DFT results

## trigonal CoNiGe (No. 156)
PBE results
atomic volume: 11.8 Å^3/atom

## cubic Y3ScHg4 (No. 229)
PET-OMat-S (machine-learned potential) results
atomic volume: 24.9 Å^3/atom

## orthorhombic LiInHf2O6 (No. 25)
PBEsol results
atomic volume: 14.0 Å^3/atom

## monoclinic ordered Zr0.25Ti0.75Si0.75Ge0.25 (No. 6), under biaxial strain of +1.2% in the (001) plane
PET-OMat-S (machine-learned potential) results
atomic volume: 16.2 Å^3/atom

## monoclinic Se5Te (No. 5), under biaxial strain of -3% in the (010) plane
SevenNet-l3i5+D3(BJ) (machine-learned potential) results
atomic volume: 25.9 Å^3/atom

## SnGe5N8 (R-3m)
PBE results
atomic volume: 11.2 Å^3/atom

## monoclinic In2Ga2NAs3 (No. 6), under biaxial strain of +1% in the (100) plane
PBEsol results
atomic volume: 22.1 Å^3/atom

## tetragonal Ba2HfPbO6 (No. 123), +2.4% uniaxial strain parallel to [001]
r²SCAN results
atomic volume: 15.3 Å^3/atom